Computed values

## IGZO [P2/m], vacancy-tin pair (V<sub>O</sub>–Sn<sub>Ga</sub>), with an ordered cation distribution, O site with local environment 1 Ga + 3 In, mean neighbour distance 2.15 Å, net spin moment 0 μB when the charge is +3 and 1 μB when it is +2, in a metastable geometry when it is +2
DD-r²SCAN results
remark: one charge is never the lowest (negative U); the pair isn't bound at some charges; such values missed their lab check
vertical absorption energy for exciting an electron from the defect at charge +2 to the conduction band: 3.53 eV
vertical transition energy for radiative hole capture, initial charge state +2: 0.55 eV

## gas-phase dissociative electron attachment e⁻ + SnH2(py) → SnH(py)⁻ + H, py: pyridine
CCSD(T)//ωB97X-D3(BJ) results
remark: not checked against measurements; a ground state's spin is unsure
thermochemical threshold E<sub>th</sub>(0 K): 2.02 eV

## hcp Cd [P63/mmc], r2SCAN structure
PBEsol results
Sharvin conductance per unit area through the (0001) plane: 0.597 ×10¹⁵ S/m²
Sharvin conductance per unit area through the (10-10) plane: 0.589 ×10¹⁵ S/m²
Sharvin conductance per unit area through the (11-20) plane: 0.633 ×10¹⁵ S/m²
Sharvin conductance per unit area through the (10-11) plane: 0.619 ×10¹⁵ S/m²

## B-doped polar orthorhombic Hf<sub>0.5</sub>Zr<sub>0.5</sub>O<sub>2</sub> (Pca2₁) with B on 12.5% of cation sites and charge-compensating vacancies on 3.12% of O sites, stress-free, single Hf<sub>14</sub>Zr<sub>14</sub>B<sub>4</sub>O<sub>62</sub> special quasirandom structure, collective polarization reversal through the nonpolar tetragonal intermediate
LDA results
remark: not checked against measurements; the tetragonal structure is no minimum here, so the path may pass by others
energy barrier for polarization reversal: 93.9 meV per formula unit
energy difference between the reversed and initial states at fixed dopant positions: 14.1 meV per formula unit
spontaneous polarization P<sub>s</sub> (half the switched charge along c): 41.7 μC/cm2

## O<sub>2</sub>* → 2 O* on Cl-precovered Rh(111) (4.0 Cl/nm²), supercell area of 1.01 nm²
rev-vdW-DF2 results
remark: this method missed its lab check on clean surfaces' barriers; any barrier to entering the layer is left out
E<sub>TS</sub> − E(gas-phase reactant): -1.36 eV

## bare (110)-oriented tungsten surface, Si atom (in ClSi; bonded to Cl, and to 4 W of the surface) of reacted SiCl4 (split into ClSi (on W) and 3 × Cl (on W)), surface coverage 0.88 nm⁻²
RPBE ΔSCF on r²SCAN+rVV10 geometries results
remark: not checked against measurements; other products may be lower
silicon 2p3/2 core-electron binding energy shift (ΔCEBE) from Si bonded to 4 Cl in gaseous SiCl<sub>4</sub>, after addition of the work function of the surface without adsorbate: -5.84 eV

## Al(111) with one Al atom 2.4 Å below the surface replaced by Si
rev-vdW-DF2 results
height of the silicon atom over the uppermost atoms of the pristine surface: -2.46 Å
Si displacement from the ideal lattice site: 0.07 Å
Si–Al nearest-neighbour distance: 2.77 Å
Bader effective charge of Si: -1.28 e
maximum displacement of the host atoms: 0.08 Å

## interstitial O near the interface of amorphous HfO2 on amorphous InGaZnO4, 0.5 Å into the amorphous HfO2 from interface 1, bonded to 1 Hf + 1 O + 1 Zn at charge 0, bonded to 1 Hf + 1 In + 1 Zn at charge -2
TASK results
remark: one site in one model; includes a wider rearrangement of the stack; not converged with the cell's size; its depth differs with its charge; the same calculation in HSE06 missed its lab check
(0/-2) charge transition level above the a-InGaZnO<sub>4</sub> VBM: 1.23 eV

## rocksalt magnesium oxide, interstitial hydrogen atom (H<sub>i</sub>), N<sub>defect</sub> = 1e20 cm^-3, charge state -1, free-carrier scattering omitted
PBEsol (partly with r²SCAN force constants) + T-matrix and Boltzmann transport results
remark: the same calculation in r2SCAN missed its lab check on dopants that give free carriers; the defect's scattering is probably a little low
avg. phonon-defect relaxation rate 1/τ<sub>def</sub> (f = 2 THz): 8.0 ns⁻¹
avg. phonon-defect relaxation rate 1/τ<sub>def</sub> (f = 3 THz): 48 ns⁻¹
avg. phonon-defect relaxation rate 1/τ<sub>def</sub> (f = 4 THz): 130 ns⁻¹
avg. phonon-defect relaxation rate 1/τ<sub>def</sub> (f = 6 THz): 290 ns⁻¹
avg. phonon-defect relaxation rate 1/τ<sub>def</sub> (f = 8 THz): 130 ns⁻¹
avg. phonon-defect relaxation rate 1/τ<sub>def</sub> (f = 12 THz): 150 ns⁻¹

## O solute at the (10-13)[1-210] symmetrical tilt grain boundary in hcp Ru, 0.67 nm² per solute atom
RPBE results
remark: the same calculation in r2SCAN missed its lab check
minimum segregation energy over all sites, relative to an interstitial site in bulk Ru (negative if bound): -0.97 eV

## gas-phase dissociative electron attachment e⁻ + SiCl2(OtBu) → SiCl2 + OtBu⁻
r²SCAN-D4//ωB97X-D3(BJ) results
remark: not checked against measurements
thermochemical threshold E<sub>th</sub>(0 K): 1.51 eV

## Si(100) 2×1 with both atoms of every dimer bearing one Cl, etch step (*Si)SiCl3 + Cl2(g) → *SiCl + SiCl4(g) (Cl2 breaking the last Si-Si back bond; once the site has reacted with 2 Cl2; Ge in place of one of the site's Si neighbours), 1.18 nm² supercell
HSE06-D3(BJ)//r²SCAN+rVV10 results
remark: not checked against measurements; includes the strain of a crowded layer
E<sub>rxn</sub>, isolated reactants to isolated products: -4.20 eV

## CH/Mo(321), supercell area of 1.11 nm²
optB88-vdW//rev-vdW-DF2 results
remark: the surface itself rearranges
average formation energy per adsorbate at a coverage of 9.0 nm⁻², relative to gas-phase CH<sub>4</sub> and H<sub>2</sub>: 0.50 eV
average formation energy per adsorbate at a coverage of 10.8 nm⁻², relative to gas-phase CH<sub>4</sub> and H<sub>2</sub>: 0.52 eV
average formation energy per adsorbate at a coverage of 12.6 nm⁻², relative to gas-phase CH<sub>4</sub> and H<sub>2</sub>: 0.81 eV

## a free-standing (0001) film of 8 cation layers cut from layered hexagonal (P63/mmc) ZnO, indexed on a 3.4 × 3.4 × 4.4 Å cell, bare
r²SCAN+rVV10 results
remark: not checked against measurements
surface stress σ<sub>s</sub> parallel to the 3.42 Å side of the cell (+ tensile, − compressive): 2.94 N/m
transverse surface stress (90° to the 3.42 Å cell axis, tensile > 0): 2.93 N/m
surface shear stress magnitude along the 3.42 Å cell vector: 0.01 N/m

## amorphous Ga-Zn oxide (Ga:Zn = 1:1), 12 non-hydroxyl O atoms (those within 4 Å of the defect) at interstitial H (charge -1; as a hydroxyl; nearest metals Ga at 2.4 Å, Ga at 2.5 Å, Zn at 2.5 Å, Ga at 2.7 Å and Ga at 2.9 Å)
r2SCAN results
remark: not checked against measurements; a learned potential made the glass; metals trap two of the electrons, and in HSE06 such forms are almost never as stable as charge +1; includes a lasting rearrangement of the glass; without the cell's charged background, about 0.2 eV higher per unit of positive charge
average initial-state O 1s core-level binding energy shift relative to the same atoms in the defect-free structure: -0.02 eV

## vanadium nitride [P-6m2], ruthenium substituting for vanadium (Ru<sub>V</sub>), rich limits from the elemental reference phases or the onset of spontaneous vacancy formation, neglecting secondary compound phases
PBEsol on r²SCAN geometries results
remark: not checked against measurements
heat of solution of bulk ruthenium at the V-rich limit: 3.45 eV
heat of solution of bulk ruthenium at the N-rich limit: 0.69 eV

## gas-phase reaction BiMe3 → BiMe2 + Me
a collision-limit estimate on CCSD(T)//PBE0-D3(BJ) results
remark: not checked against measurements
upper bound on log10(k∞/s⁻¹) at 200 °C: -5.4
upper bound on log10(k∞/s⁻¹) at 300 °C: -1.2
upper bound on log10(k∞/s⁻¹) at 400 °C: 1.6

## hydroxylated (-111) surface of monoclinic HfO<sub>2</sub> with 2.3 terminal and 2.3 bridging OH groups per nm², I atom (in HfI2; bonded to Hf, and to Hf of the surface; accepting an H bond from O) of the adsorbed product of the step O-H* + O-HfI3* → (O)2HfI2* + HI (earlier: HfI4 binds at O-H and loses I as HI), surface coverage 0.76 nm⁻²
PBEsol ΔSCF on r²SCAN+rVV10 geometries results
remark: its lab check passed, but had no case like this; the product may have lower forms
I 3d5/2 XPS peak position on a binding-energy scale zeroed at the adsorbate-free surface's vacuum level and calibrated with one measured line: 624.12 eV

## the gas-phase ion-pair formation e⁻ + SnCl3Br → SnCl3⁺ + Br⁻ + e⁻
B2GP-PLYP-D3(BJ)//ωB97X-D3(BJ) results
remark: not checked against measurements
thermochemical threshold E<sub>th</sub>(0 K): 8.45 eV

## MgCp2 adsorbed on α-cristobalite SiO2(101) with 4.9 Si-CH3 per nm², adsorbed without dissociation, 0.61/nm²
r²SCAN+rVV10 results
nearest nonbonded approach of adsorbate Mg to surface H: 3.07 Å

## alpha-gallium nitride, calcium substituting for gallium (Ca<sub>Ga</sub>), charge state -1, free-carrier scattering neglected, directionally averaged
HSE06 (partly with r²SCAN force constants) + T-matrix and Boltzmann transport results
remark: the same calculation in r2SCAN missed its lab check on dopants that give free carriers; the defect's scattering is probably a little low
lattice heat conductivity for 1 × 10¹⁷ defects per cubic centimetre at 300 K: 238 W m⁻¹ K⁻¹
lattice thermal conductivity (LTC) with 1 × 10^18 defects/cm^3 at T = 300 K: 236 W m⁻¹ K⁻¹
κ<sub>L</sub> at 300 K with 1 × 10¹⁹ defects/cm³: 217 W m⁻¹ K⁻¹
300 K lattice thermal conductivity at a defect density of 1E20 cm-3: 136 W m⁻¹ K⁻¹
κ<sub>lat</sub>(300 K) at a defect concentration of 1×10²¹ cm⁻³: 48.0 W m⁻¹ K⁻¹

## amorphous Si<sub>3</sub>N<sub>4</sub> surface with 4.3 NH<sub>2</sub> and 4.3 NH groups per nm², as against an amorphous SiO<sub>2</sub> surface with 4.1 OH groups per nm², initial uptake of HfCl4 after the inhibitor trimethoxy(propyl)silane (100 Pa; a layer with a one-molecule gap in each cell wherever it stays), partial pressure of the precursor: 10 Pa
transition-state theory on r²SCAN+rVV10 (no better than guessing on published processes) results
remark: this method missed its lab check on sticking probabilities; first steps on ideal surfaces, not a film's selectivity; one patch of a glass that a learned potential made; the slab has a lower form; this approach missed its lab check on selectivity; uptake on Si3N4 may be too high
log10 of the uptake selectivity for Si<sub>3</sub>N<sub>4</sub> over SiO<sub>2</sub> (ratio of rates) at 150 °C: 0.0
log10 of the uptake selectivity for Si<sub>3</sub>N<sub>4</sub> over SiO<sub>2</sub> (ratio of rates) at 250 °C: 0.0
log10 of the uptake selectivity for Si<sub>3</sub>N<sub>4</sub> over SiO<sub>2</sub> (ratio of rates) at 350 °C: 0.0

## aqueous hydrolysis of the Si-O bond of Si(NH<sub>2</sub>)<sub>2</sub>(OH)-OSiH<sub>3</sub> (SiON cluster model) assisted by H<sub>3</sub>PO<sub>4</sub>, 3 additional explicit water molecules, 1 M etchant, associative mechanism
PBE0-D3(BJ)/SMD//B3LYP-D4 results
remark: this method missed its lab check
relative Gibbs energy of the pre-reactive complex (25 °C, separated reactants as zero): -12.0 kJ/mol
free energy of intermediate 1 (adduct) at 25 °C with respect to the separated reactants: -35.4 kJ/mol
free energy of the hydrogen-transfer transition state TS2 with respect to the isolated reactants at 25 °C: -22.0 kJ/mol
Gibbs free energy of the second intermediate (adduct) relative to the separated reactants at 25 °C: -62.2 kJ/mol
ΔG‡ for Si-O bond formation via TS3 measured from the separated reactants at 25 °C: -25.3 kJ/mol
ΔG(separated reactants → adduct IM3) at 25 °C: -51.3 kJ/mol

## acetone adsorbed on bare monoclinic WO3(001), adsorbed without dissociation, 0.92/nm²
RPBE-D3//r²SCAN+rVV10 results
E<sub>ad</sub> (negative values indicate attraction to the surface): -0.89 eV

## Hf2PbC [P63/mmc], (10-11) top surface, current in that plane and perpendicular to [-12-10], single crystal with fully diffuse surfaces
r²SCAN + a Boltzmann size-effect model results
remark: not checked against measurements; its bulk resistivity comes from a calculation that missed its lab check
ρ(295 K) of a square wire, w = h = 5 nm: 131 μΩ-cm
ρ(295 K) of a square wire, w = h = 10 nm: 90.3 μΩ-cm
ρ(295 K) of a square wire, w = h = 20 nm: 69.9 μΩ-cm

## SiH<sub>2</sub>I<sub>2</sub>* on Si-terminated TaSi<sub>2</sub>(10-12)
detailed balance with unit sticking on rev-vdW-DF2 results
remark: this method missed its lab check on binding energies; some starts fell apart, so it may be short-lived
log10 of the desorption rate constant in s⁻¹ at 200 °C: 5.0
log10 of the desorption rate constant in s⁻¹ at 300 °C: 7.0
log10 of the desorption rate constant in s⁻¹ at 400 °C: 8.4

## 3C-gallium phosphide, tin substituting for gallium (Sn<sub>Ga</sub>), N<sub>defect</sub> = 1e20 cm^-3, charge state +1, free-carrier scattering omitted
r²SCAN + T-matrix and Boltzmann transport results
remark: this method missed its lab check on dopants that give free carriers; the defect's scattering is probably a little low
LTC at 300 K with a 20 nm boundary MFP: 6.87 W m⁻¹ K⁻¹
LTC at 300 K with a 100 nm boundary MFP: 16.0 W m⁻¹ K⁻¹
LTC at 300 K with a 1000 nm boundary MFP: 34.2 W m⁻¹ K⁻¹

## gaseous PdO, name: palladium monoxide
ωB97M-V without VV10//ωB97X-D3(BJ) results
remark: not checked against measurements
mean static electronic polarizability volume α′: 5.06 Å^3

## two-atom system of uncharged Cl and Ni in free space, collision: head-on, energy: CM frame, electronic state: lowest found
scalar-relativistic PBE0 results
remark: not checked against measurements
distance of closest approach r<sub>0</sub> at E = 1 eV: 1.530 Å
distance of closest approach r<sub>0</sub> at E = 3 eV: 1.467 Å
distance of closest approach r<sub>0</sub> at E = 10 eV: 1.328 Å
distance of closest approach r<sub>0</sub> at E = 30 eV: 1.132 Å
distance of closest approach r<sub>0</sub> at E = 100 eV: 0.884 Å
distance of closest approach r<sub>0</sub> at E = 300 eV: 0.687 Å

## gas-phase reaction AlFI2 → AlI2 + F
RPBE//PBE0-D3(BJ) results
remark: not checked against measurements
ΔH<sub>rxn</sub> at 298 K: 587.4 kJ/mol

## the reaction AlH3Cl* → AlH2Cl* + H* on Al/Sc-terminated Al3Sc(111)
harmonic transition-state theory on rev-vdW-DF2 results
remark: this method missed its lab check on barriers; the saddle has no imaginary mode on a rigid slab; the saddle is mainly another motion than the bond's breaking
log10 of the forward rate constant in s⁻¹ at 200 °C: 11.6
log10 of the forward rate constant in s⁻¹ at 300 °C: 11.6
log10 of the forward rate constant in s⁻¹ at 400 °C: 11.6
base-10 logarithm of the per-site reverse rate constant in s⁻¹ at 300 °C and unit coverages: 8.1

## *SiHN(C(CH<sub>3</sub>)(NCH<sub>3</sub>))(CH<sub>3</sub>) → *Me-amd + *SiH on CoSi(100) (Co/Si-term.), Me-amd: N,N'-dimethylacetamidinate
rev-vdW-DF2 results
transition-state N–Si bond length for the bond being broken: 2.52 Å
rigid-slab imaginary frequency at the first-order saddle point, given as a positive number: 50 cm⁻¹
net adsorbate charge at the transition state from Bader analysis: -0.28 e
zero-point energy correction to the forward activation energy: -0.02 eV